DFT results

EAM (force field) run on NiAl6(11-20) [R-3m, rhombohedral], film thickness 4.2 Å finished: surface energy = 1.2 J/m^2